amorphous In-Zn oxide (In:Zn = 2:1), O atom (bonded to 3 In at 2.02 to 2.07 Å), defect-free, quenched sample 6 by LAK on r2SCAN geometries (remark: such values missed their lab check; a learned potential made the glass) -> ¹⁷O NMR quadrupolar coupling parameter C_Q 4.54 MHz
a-Ga-Zn-O (cation ratio Ga:Zn = 1:5), O atom (bonded to 4 Zn; 2.23 Å from the defect) at an O vacancy holding two H (charge +2; as one H on metal and a hydroxyl; the missing O was bonded to 4 Zn; nearest metals Zn at 1.9 Å, Zn at 1.9 Å, Zn at 2.3 Å, Zn at 2.9 Å and Zn at 3.1 Å) by LAK on r2SCAN geometries (remark: such values missed their lab check; a learned potential made the glass) -> ¹⁷O NMR quadrupolar coupling parameter C_Q -2.59 MHz
a-In-Ga-O (cation ratio In:Ga = 2:1), O atom (neighbours Ga at 1.84 Å (which has 4 O), In at 2.18 Å (6 O), In at 2.26 Å (5 O); 2.58 Å from the defect) at interstitial H (charge -1; as H on metal; nearest metals Ga at 1.6 Å, In at 2.5 Å, In at 2.8 Å, In at 3.0 Å and Ga at 3.2 Å) by LAK on r2SCAN geometries (remark: such values missed their lab check; a learned potential made the glass; usually not the lowest form at this charge) -> ¹⁷O NMR quadrupolar coupling parameter C_Q 3.95 MHz, EFG tensor asymmetry 0.27
a-InGaZnO (In:Ga:Zn = 1:3:2), O atom (bonded to 1 In, 2 Ga and 1 Zn; to 1 In, 1 Ga and 1 Zn without the defect; 2.48 Å from the defect) at an O vacancy holding one H (charge -1; as H on metal; the missing O was bonded to 2 Ga and 1 Zn; nearest metals Ga at 1.5 Å, Ga at 1.6 Å, Zn at 2.0 Å, Ga at 3.5 Å and Zn at 3.5 Å) by DFT-r2SCAN (remark: such values missed their lab check; a learned potential made the glass; metals trap two of the electrons, and in HSE06 such forms are almost never as stable as charge +1) -> ¹⁷O NMR quadrupolar coupling parameter C_Q 2.17 MHz, EFG tensor asymmetry 0.76
amorphous Ga-Zn oxide (Ga:Zn = 1:1), O atom (bonded to 2 Ga and 1 Zn; 3.54 Å from the defect) at interstitial H (charge +1; as a hydroxyl; nearest metals Ga at 2.4 Å, Ga at 2.5 Å, Ga at 2.6 Å, Zn at 2.9 Å and Zn at 3.1 Å) by HSE06 on r2SCAN geometries (remark: such values missed their lab check; a learned potential made the glass; includes a lasting rearrangement of the glass) -> ¹⁷O NMR quadrupolar coupling parameter C_Q 5.50 MHz
non-crystalline In2O3, O atom (bonded to 4 In; 3.63 Å from the defect) at an O vacancy holding two H (charge +2; as one H on metal and a hydroxyl; the missing O was bonded to 4 In; nearest metals In at 2.1 Å, In at 2.1 Å, In at 2.4 Å, In at 2.6 Å and In at 3.5 Å) by DFT-r2SCAN (remark: such values missed their lab check; a learned potential made the glass) -> ¹⁷O NMR quadrupolar coupling parameter C_Q 4.36 MHz, EFG tensor asymmetry 0.35
amorphous In-Ga-Zn oxide (In:Ga:Zn = 1:3:6), O atom (bonded to 1 In and 3 Zn at 1.96 to 2.11 Å), defect-free, quenched sample 7 by LAK on r2SCAN geometries (remark: such values missed their lab check; a learned potential made the glass) -> ¹⁷O NMR quadrupolar coupling parameter C_Q 1.12 MHz
a-In-Zn-O (cation ratio In:Zn = 5:1), O atom (bonded to 1 In and 3 Zn; 3.21 Å from the defect) at an O vacancy holding one H (charge +1; as H on metal; the missing O was bonded to 3 In and 1 Zn; nearest metals In at 2.1 Å, In at 2.2 Å, In at 2.6 Å, Zn at 3.3 Å and In at 3.4 Å) by HSE06 on r2SCAN geometries (remark: such values missed their lab check; a learned potential made the glass) -> ¹⁷O NMR quadrupolar coupling parameter C_Q 3.20 MHz
amorphous In-Ga-Zn oxide (In:Ga:Zn = 1:2:1), O atom (bonded to 2 In and 2 Ga; 3.63 Å from the defect) at an O vacancy (charge 0; the missing O was bonded to 2 In, 1 Ga and 1 Zn; nearest metals Zn at 1.7 Å, In at 2.1 Å, In at 2.1 Å, Ga at 2.5 Å and In at 3.3 Å) by HSE06 on r2SCAN geometries (remark: such values missed their lab check; a learned potential made the glass) -> ¹⁷O NMR quadrupolar coupling parameter C_Q 2.35 MHz
a-InGaZnO (In:Ga:Zn = 2:1:2), O atom (bonded to 1 In, 1 Ga and 1 Zn; 3.22 Å from the defect) at an O vacancy (charge +2; the missing O was bonded to 3 In; nearest metals In at 2.3 Å, In at 2.4 Å, In at 2.5 Å, Zn at 3.2 Å and In at 3.4 Å) by HSE06 on r2SCAN geometries (remark: such values missed their lab check; a learned potential made the glass; includes a lasting rearrangement of the glass) -> ¹⁷O NMR quadrupolar coupling parameter C_Q 5.39 MHz
amorphous In-Ga-Zn oxide (In:Ga:Zn = 5:1:3), O atom (bonded to 1 In, 1 Ga and 2 Zn; 2.59 Å from the defect) at an O vacancy with one H 3.8 Å away (charge -1; as H on metal; the missing O was bonded to 1 Ga and 2 Zn; the metals nearest to the vacant site are In at 1.6 Å, In at 1.8 Å, Zn at 1.9 Å, Zn at 3.5 Å and In at 3.6 Å) by LAK on r2SCAN geometries (remark: such values missed their lab check; a learned potential made the glass; it may ionize in a larger cell; metals trap two of the electrons, and in HSE06 such forms are almost never as stable as charge +1) -> ¹⁷O NMR quadrupolar coupling parameter C_Q -2.04 MHz
a-In-Ga-O (cation ratio In:Ga = 1:5), O atom (of a hydroxyl; neighbours Ga at 1.91 Å (which has 4 O), Ga at 2.03 Å (5 O); H at 1.005 Å; 1.0 Å from the defect) at interstitial H (charge -1; as a hydroxyl; nearest metals Ga at 2.5 Å, Ga at 2.5 Å, Ga at 2.6 Å, Ga at 2.6 Å and Ga at 2.9 Å) by LAK on r2SCAN geometries (remark: such values missed their lab check; a learned potential made the glass; metals trap two of the electrons, and in HSE06 such forms are almost never as stable as charge +1; includes a lasting rearrangement of the glass) -> ¹⁷O NMR quadrupolar coupling parameter C_Q 5.69 MHz, EFG tensor asymmetry 0.42
a-InGaZnO (In:Ga:Zn = 2:1:3), O atom (bonded to 2 Ga and 1 Zn; 3.25 Å from the defect) at interstitial H (charge -1; as a hydroxyl; nearest metals Zn at 2.4 Å, Ga at 2.4 Å, Zn at 2.4 Å, Zn at 2.7 Å and Ga at 3.1 Å) by HSE06 on r2SCAN geometries (remark: such values missed their lab check; a learned potential made the glass; it may ionize in a larger cell; metals trap two of the electrons, and in HSE06 such forms are almost never as stable as charge +1) -> ¹⁷O NMR quadrupolar coupling parameter C_Q 4.68 MHz
a-InGaZnO (In:Ga:Zn = 5:1:6), O atom (bonded to 1 In, 1 Ga and 2 Zn; 2.71 Å from the defect) at an O vacancy holding one H (charge +1; as H on metal; the missing O was bonded to 2 In and 2 Zn; nearest metals Zn at 2.0 Å, In at 2.1 Å, In at 2.1 Å, Ga at 3.7 Å and Ga at 3.7 Å) by DFT-r2SCAN (remark: such values missed their lab check; a learned potential made the glass; includes a lasting rearrangement of the glass) -> ¹⁷O NMR quadrupolar coupling parameter C_Q -3.75 MHz, EFG tensor asymmetry 0.50
non-crystalline Ga2O3, O atom (bonded to 3 Ga; 3.44 Å from the defect) at an O vacancy holding two H (charge 0; as two H on metals; the missing O was bonded to 3 Ga; nearest metals Ga at 1.7 Å, Ga at 2.1 Å, Ga at 2.9 Å, Ga at 3.2 Å and Ga at 3.5 Å) by DFT-r2SCAN (remark: such values missed their lab check; a learned potential made the glass) -> ¹⁷O NMR quadrupolar coupling parameter C_Q 5.93 MHz, EFG tensor asymmetry 0.48
a-In-Zn-O (cation ratio In:Zn = 1:1), O atom (bonded to 1 In and 2 Zn; 3.85 Å from the defect) at an O vacancy holding one H (charge +1; as H on metal; the missing O was bonded to 1 In and 2 Zn; nearest metals Zn at 1.7 Å, Zn at 1.9 Å, In at 2.2 Å, Zn at 3.3 Å and Zn at 3.5 Å) by HSE06 on r2SCAN geometries (remark: such values missed their lab check; a learned potential made the glass) -> ¹⁷O NMR quadrupolar coupling parameter C_Q 5.46 MHz